Simulation summary

Au2BiAsO8 (C2) by DFT (PBE) → average distance from the Bi site to its 4 nearest neighbors 2.110 Å